DFT results

PBEsol predicts that Gd replacing Ti in L12 TiPt3 (Pm-3m, no. 221) (substitution level 1/8) has a lattice constant a of 3.923 Å, a mean distance from the doped site to its 12 nearest neighbours of 2.852 Å and a change in volume per atom of 1.807 %.

r2SCAN+D3(BJ) gives Br4 Cl2 H1 Os1 (P-1, no. 2) a volume of 25.9 Å³ per atom.

HSE06+D3(BJ) gives I substituting for Te in PtTe (R-3m) (1 in 26) a substitution energy of 0.26 eV.

PET-OMat-S+D3(BJ) (machine-learned potential) gives a (110) slab of Hf2 In1 Pt2 Sb1 (I-42d, no. 122) (t_film = 8.9 Å) a surface energy of 2.02 J/m².

BEEF-vdW predicts that Au replacing Pb in K2 Pb1 Se1 Te1 (P-1, no. 2) (substitution level 1/6) has a calculated widest gap near the Fermi level of 0.969 eV and a calculated gap between filled and empty levels of 0.172 eV.

BEEF-vdW predicts that an isolated sheet of Hf3 S4 Se4 V1 (Pm, no. 6) (thickness of 2 layers) has a work function of 6.00 eV.

r2SCAN-L gives Sn substituting for Sb in In7As5Sb2 (C2/m) (1 in 4) a density of states within about 0.4 eV of the Fermi level of 0.493 states/eV per atom.

MS-B86bl predicts that Bi replacing Si in A15 Nb3Si (6.25% Bi doping) has a density of states within about 0.4 eV of the Fermi level of 1.005 states/eV per atom.

r²SCAN gives Mg4Te3S (Amm2) a mean electron mass of 0.28 electron masses.

r²SCAN predicts that neutral Ge on the Cu site (5-fold site) in Ca2 Cu3 Ge4 Zn1 (P-4m2, no. 115) (calculated in a cell of 30 atoms) has a density of states within about 0.4 eV of the Fermi level of 0.287 states/eV per atom.

WC gives a (110) slab of Ni5 Ti3 (P4/mmm, no. 123) (t_film = 8.7 Å) (remark: doubtful: it includes the strain energy of another functional's geometry) a surface energy of 2.27 J/m².

MACE-MPA-0 (machine-learned potential) predicts that a (010) slab of Al2 As2 Ga1 P1 (Imm2, no. 44) (t_film = 17.8 Å) has a surface energy of 0.65 J/m².

HSE06 predicts that a neutral Ba vacancy in Ba2Au3Sn4Bi (P-4m2) (30-atom cell) has a density of states within about 0.4 eV of the Fermi level of 0.338 states/eV per atom.

SG4 predicts that B2 C1 Lu1 (Pbam, no. 55) has a density of states within about 0.4 eV of the Fermi level of 0.187 states/eV per atom.

HISS gives a (001) slab of Ge2 Si1 (C2, no. 5) (12.1 Å layer with hydrogen surface passivation) an ionization potential of 5.58 eV.

PBEsol gives a (0001)-oriented film of Co1 Ni2 (~12 Å slab cut parallel to {111} of the cubic parent structure, with Cu occupying the outermost Ni sites) a net moment of 0.74 μB per atom.